Simulation summary

formula	symmetry	system	method	remark	result
tetragonal PbTiO3	P4mm	+0.75% shear strain between [110] and [001]	DFT-PBEsol	doubtful: it relaxed to a cell whose proportions differ from the given one's by over 8%	electron effective mass 0.83 m_e
AlAuS₂	R3m, No. 160	-	DFT-HSE06	-	onset of strong absorption (10 per μm) 3.133 eV; reflectance at 589 nm 24.65 %; refractive index at 589 nm 2.972; extinction coefficient at 589 nm 0.001; refractive index at 193 nm 2.658; extinction coefficient at 193 nm 1.379